Calculated properties

With BEEF-vdW, we obtain for neutral Cu on the Zn site (Cu_Zn) (site 1 of 3) in tetragonal TaCu4Zn5 (space group P4/mmm) (40-atom host supercell) a density of states within about 0.4 eV of the Fermi level of 0.300 states/eV per atom.
Calculations on the neutral Pd vacancy (V_Pd) in cubic CaYRhPd (space group F-43m) (32-atom host supercell) with LDA yield a density of states within about 0.4 eV of the Fermi level of 0.470 states/eV per atom.
With HSE06, we obtain for the neutral Ti vacancy (V_Ti) (next to 8 Ru) in tetragonal Ti5Ru4Cu (space group P4/m) (30-atom host supercell) a density of states within about 0.4 eV of the Fermi level of 0.447 states/eV per atom.
With r²SCAN, we obtain for Fe-site As (As_Fe) in cubic MnFe2Si (space group Fm-3m) (on 1 of 16 sublattice sites) (remark: doubtful: the cells may be in different spin or electronic states, so their differences needn't come from the stated change) a density of states within about 0.4 eV of the Fermi level of 0.691 states/eV per atom, a spin polarisation near the Fermi level of 67.11 %, a net spin moment of the cell of 27.01 μB and a largest spin moment on one atom of 2.833 μB.
With r²SCAN, we obtain for Re substituting for Sn in fluorite-type PtSn2 (space group Fm-3m) (1 in 16) a density of states within about 0.4 eV of the Fermi level of 0.381 states/eV per atom, a spin polarisation near the Fermi level of 6.15 %, a net spin moment of the cell of 2.038 μB and a largest spin moment on one atom of 1.638 μB.
Calculations on neutral Ta on the Rh site (Ta_Rh) in cubic Ta3Rh (space group Pm-3n) (32-atom host supercell) with GGA-PBEsol yield a density of states within about 0.4 eV of the Fermi level of 0.680 states/eV per atom.
With HSE06, we obtain for Al-site Sn (Sn_Al) in β-Mn-type Mo3Al2C (on 1 of 16 sublattice sites) (remark: doubtful: the cells may differ in a second way, such as a distortion that only some of them made, so their differences needn't come from the stated change) a density of states within about 0.4 eV of the Fermi level of 0.459 states/eV per atom.
With GGA-PBEsol, we obtain for Co2Pd2PtMn4 (space group C2/m) a density of states within about 0.4 eV of the Fermi level of 1.218 states/eV per atom, a spin polarisation near the Fermi level of 21.69 %, a largest spin moment on one atom of 3.202 μB and an energy of mixing from Co2Pd3Mn4 and Co2Pt3Mn4 in the C2/m structure of -2.102 meV/atom.